{"compound": "SrRuO3/t-BaTiO3 (P4mm)/SrRuO3 (001) junction with RuO2-terminated electrodes at zero bias (short circuit)", "system": "17 cation planes thick, ending in BaO, cubic perovskite SrRuO3 strained to fit the film, abrupt single-domain model, with Pb in place of all the outermost cations at its top interface, polarized toward the top interface, at the interface that the polarization points away from", "method": "r2SCAN+rVV10", "remark": "not checked against measurements", "number of contacts from film O to electrode Ru, normalized by interface area [per nm²]": 6.4, "closest O(film)···Ru(electrode) contact [Å]": 1.97, "average O(film)–Ru(electrode) contact distance [Å]": 1.97, "number of contacts from film Ba to electrode O, normalized by interface area [per nm²]": 25.4, "closest Ba(film)···O(electrode) contact [Å]": 2.89, "average Ba(film)–O(electrode) contact distance [Å]": 2.89}
{"compound": "a shorted capacitor of tetragonal (P4mm) PbTiO3 (001) between RuO2-ended SrRuO3(001) electrodes", "system": "17 cation planes thick, ending in PbO, at -1% biaxial strain, cubic perovskite SrRuO3 strained to fit the film, abrupt single-domain model, at the interface that the polarization points toward", "method": "r2SCAN+rVV10", "remark": "not checked against measurements", "number of contacts from film O to electrode Ru, normalized by interface area [per nm²]": 6.8, "closest O(film)···Ru(electrode) contact [Å]": 2.17, "average O(film)–Ru(electrode) contact distance [Å]": 2.17, "number of contacts from film Pb to electrode O, normalized by interface area [per nm²]": 27.1, "closest Pb(film)···O(electrode) contact [Å]": 2.53, "average Pb(film)–O(electrode) contact distance [Å]": 2.53}
{"compound": "short-circuited Ru(0001)/Hf0.5Zr0.5O2(111)/Ru(0001) capacitor with a polar Pca2_1 film", "system": "6 cation planes thick, ordered alloy, hcp Ru strained to fit the film, abrupt single-domain model, polarization counted from cubic fluorite, with 1/2 O removed for each outermost cation at its top interface, polarized away from the top interface, at the interface that the polarization points away from", "method": "r2SCAN+rVV10", "remark": "not checked against measurements", "number of contacts from film O to electrode Ru, normalized by interface area [per nm²]": 6.6, "closest O(film)···Ru(electrode) contact [Å]": 2.08, "average O(film)–Ru(electrode) contact distance [Å]": 2.20, "number of contacts from film Zr to electrode Ru, normalized by interface area [per nm²]": 19.9, "closest Zr(film)···Ru(electrode) contact [Å]": 2.75, "average Zr(film)–Ru(electrode) contact distance [Å]": 3.29}